Simulation summary

ordered Cd0.5Zn0.5Te in P3m1 by PBEsol => mean electron effective mass 0.07 m_e
MnTiO3 in R3c by PBEsol (remark: doubtful) => mean electron effective mass 2.35 m_e
molybdenum(VI) oxide in Ama2 by LDA (remark: doubtful) => mean electron effective mass 0.88 m_e
Al2As4InSc in P3m1, under biaxial strain of -0.75% in the (0001) plane by LDA => mean electron effective mass 1.00 m_e
MoO8TaV in Cm, at 5 gigapascals by r2SCAN => mean electron effective mass 1.16 m_e
CdHgBeTe3 in P3m1, +0.75% uniaxial strain along [1-100] by PBE => mean electron effective mass 0.05 m_e
ordered Si0.5Ge2.5N4 in Pm, under biaxial strain of +0.75% in the (010) plane by r2SCAN => mean electron effective mass 0.28 m_e
ordered MoS0.25Se1.75 in P3m1, +1% (0001) biaxial strain, out-of-plane dimension fixed by LDA => mean electron effective mass 0.69 m_e